Simulation summary

Li4Hf2MoWO12 (C2) by GGA-PBEsol (remark: doubtful: it includes the strain energy of another functional's geometry) → mixing energy relative to Li₂HfMoO₆ and Li₂HfWO₆ in the C2 structure -0.036 meV atom⁻¹